ZrSe2I2 in C2/m, +2% biaxial strain in the (001) plane / evGW@r2SCAN / calculated smallest direct gap: 2.654 eV
HfSi3C4 in Amm2 / DFT-HSE06 / calculated smallest direct gap: 2.511 eV
ordered GaP0.2As0.8 in Imm2, on the lattice of In5PAs4 / HISS+SOC (remark: doubtful: the gap is so narrow that the bands may be crossed or inverted) / calculated smallest direct gap: 0.107 eV; vs experiment: GaP0.2As0.8 (alloy, F-43m): band gap = 1.67 eV (polycrystal, 1e+17 carriers per cm³, 300 K, direct, electroreflectance)
Zn6S3Se2Te in P-4m2 / DFT-PBEsol / calculated smallest direct gap: 1.061 eV
NaLaSn2O6 in R3 / HSE12s (remark: doubtful) / calculated smallest direct gap: 4.633 eV / hole mass (harmonic mean over directions): 1.564 m_e
Cs2NaIrCl6 in Fm-3m, +1.6% uniaxial strain along [110], other dimensions held / r2SCANh / calculated smallest direct gap: 2.814 eV
ordered In0.75Al0.25P0.5As0.5 in P3m1 / DFT-HSE06 / calculated smallest direct gap: 1.140 eV
NaLi4NBr2 in R-3m / DFT-HSE06 / calculated smallest direct gap: 2.549 eV